{"formula": "aminated m-HfO2(001) with 3.8 bridging NH2/nm² and 3.8 bridging OH/nm²", "case": "surface N atom (bonded to 2 H, and to O of the adsorbate; 1.2 Å above the adsorbate-free surface's top heavy atom) beside reacted atomic O (turned into H2NO (with NH2 from the slab, on Hf)), coverage = 0.95/nm2", "xc": "HSE06 ΔSCF on r2SCAN+rVV10 geometries", "remark": "its lab check passed, but had no case like this; the surface is metastable, as it has a lower form; other products may be lower", "N 1s binding energy (referenced to the vacuum level of the adsorbate-free surface, calibrated to one measured line) [eV]": 404.77}
{"formula": "pristine GaN(10-10)", "case": "surface N atom (bonded to 3 Ga, and to Ti of the adsorbate; 0.1 Å above the adsorbate-free surface's top heavy atom) beside intact adsorbed Ti(NMe2)4, coverage = 1.01/nm2", "xc": "PBEsol ΔSCF on r2SCAN+rVV10 geometries", "remark": "its lab check passed, but had no case like this; partly dissociated, with a bond stretched by over 18%", "N 1s binding energy (referenced to the vacuum level of the adsorbate-free surface, calibrated to one measured line) [eV]": 401.86, "N 1s binding energy shift relative to the substrate peak [eV]": -0.22}
{"formula": "bare cubic TaN(100), distorted", "case": "surface N atom (bonded to 5 Ta, and to Ga of the adsorbate; 0.5 Å below the adsorbate-free surface's top heavy atom) beside intact adsorbed GaMe3, coverage 0.65 per nm²", "xc": "RPBE ΔSCF on r2SCAN+rVV10 geometries", "remark": "its lab check passed, but had no case like this; the thin slab distorts; the surface is metastable, as it has a lower form; the slab is probably too thin, so it may be 0.4 eV off", "N 1s core-level binding energy relative to EF (calibrated against one experimental peak) [eV]": 397.75, "N 1s binding energy shift relative to the substrate peak [eV]": -0.70}
{"formula": "β-Si3N4(0001) (6.0 NH2/nm², 6.0 NH/nm²)", "case": "N atom (in C12H29N3Ta; bonded to 2 C and Ta; one of 2 alike) of the adsorbed product of the step N-H* + Ta(NtBu)(NEt2)3 → N-Ta(NtBu)(NEt2)2* + HNEt2, coverage = 0.67/nm2", "xc": "HSE06 ΔSCF on r2SCAN+rVV10 geometries", "remark": "its lab check passed, but had no case like this; the product may have lower forms", "N 1s binding energy (referenced to the vacuum level of the adsorbate-free surface, calibrated to one measured line) [eV]": 402.08, "N 1s binding energy shift relative to the substrate peak [eV]": 1.64}
{"formula": "pristine AlN(10-10)", "case": "N atom (in C2H6N; bonded to 2 C, and to Al of the surface) of reacted HfCp(NMe2)3 (split into C9H17HfN2 (on Al and N) and C2H6N (on Al)), coverage = 0.59/nm2", "xc": "HSE06 ΔSCF on r2SCAN+rVV10 geometries", "remark": "its lab check passed, but had no case like this; other products may be lower", "N 1s binding energy (referenced to the vacuum level of the adsorbate-free surface, calibrated to one measured line) [eV]": 402.25, "N 1s binding energy shift relative to the substrate peak [eV]": 1.13}
{"formula": "bare r-TiO2(110) (rutile phase)", "case": "N atom (in NH2; bonded to 2 H, and to Ti of the surface; accepting an H bond from O) of the adsorbed product of the step NH3 → NH2* + H* (NH3 dissociates at a bond to H), coverage = 0.87/nm2", "xc": "HSE06 ΔSCF on r2SCAN+rVV10 geometries", "remark": "the product may have lower forms", "N 1s binding energy (referenced to the vacuum level of the adsorbate-free surface, calibrated to one measured line) [eV]": 403.60}
{"formula": "F-terminated Si(100)-(2×1) (one F per dimer atom)", "case": "N atom (bonded to 2 C and Ti, and to Si of the surface) of intact adsorbed Ti(NMe2)4, coverage = 0.85/nm2", "xc": "HSE06 ΔSCF on r2SCAN+rVV10 geometries", "remark": "its lab check passed, but had no case like this; partly dissociated, with a bond stretched by over 18%; at best metastable, as a reacted form is lower", "N 1s binding energy (referenced to the vacuum level of the adsorbate-free surface, calibrated to one measured line) [eV]": 405.07}
{"formula": "hydroxylated wurtzite ZnO(10-10), with 3.0 terminal OH, 3.0 bridging OH and 3.0 H2O per nm²", "case": "N atom (in C6H18N3Zr; bonded to 2 C and Zr; one of 3 alike) of the adsorbed product of the step O-H* + Zr(NMe2)4 → O-Zr(NMe2)3* + HNMe2, coverage 0.75 per nm²", "xc": "PBEsol ΔSCF on r2SCAN+rVV10 geometries", "remark": "its lab check passed, but had no case like this; the product may have lower forms", "N 1s binding energy (referenced to the vacuum level of the adsorbate-free surface, calibrated to one measured line) [eV]": 402.23}
{"formula": "O/TiN(111) (1 ML in bulk-continuation N sites, 1/3 of the O present as OH)", "case": "N atom (in C8H27HfN4; bonded to H, 2 C and Hf; donating an H bond to O; one of 3 alike) of reacted Hf(NMe2)4 (turned into C8H27HfN4 (with H3 from the slab, on O)), coverage = 0.62/nm2", "xc": "PBEsol ΔSCF on r2SCAN+rVV10 geometries", "remark": "its lab check passed, but had no case like this; an idealized termination; other products may be lower; the hole is probably overscreened in this small cell", "N 1s core-level binding energy relative to EF (calibrated against one experimental peak) [eV]": 400.95, "N 1s binding energy shift relative to the substrate peak [eV]": 3.51}
{"formula": "hydroxylated α-Al2O3(0001) slab carrying 15.3 bridging OH groups per square nanometer of surface", "case": "N atom (in a molecule with no bond to the surface; bonded to 2 C and Ta; N-C 1.44 to 1.45 Å, N-Ta 2.03 Å; one of 4 alike) of intact adsorbed Ta(NMe2)5, coverage = 0.73/nm2", "xc": "PBEsol ΔSCF on r2SCAN+rVV10 geometries", "remark": "its lab check passed, but had no case like this", "N 1s binding energy (referenced to the vacuum level of the adsorbate-free surface, calibrated to one measured line) [eV]": 402.15}
{"formula": "Ir(111)-(2×2) with 0.25 ML of O in fcc sites", "case": "N atom (in C4H11NSi; bonded to 2 C and Si, and to Ir of the surface) of reacted SiH3(NEt2) (split into C4H11NSi (on Ir and O), OH (with O from the slab, with no bond to the surface) and H (on Ir)), coverage = 0.98/nm2", "xc": "PBEsol ΔSCF on r2SCAN+rVV10 geometries", "remark": "its lab check passed, but had no case like this; other products may be lower", "N 1s core-level binding energy relative to EF (calibrated against one experimental peak) [eV]": 398.60}
{"formula": "silylated SiO2 (α-cristobalite, (101) face) with 2.4 –OSi(CH₃)₃ and 2.4 residual OH per nm²", "case": "N atom (in a molecule with no bond to the surface; bonded to 2 H and C; accepting an H bond from O) of intact adsorbed BuNH2, coverage = 0.61/nm2", "xc": "PBEsol ΔSCF on r2SCAN+rVV10 geometries", "remark": "its lab check passed, but had no case like this; one of several forms of this termination", "N 1s binding energy (referenced to the vacuum level of the adsorbate-free surface, calibrated to one measured line) [eV]": 404.12}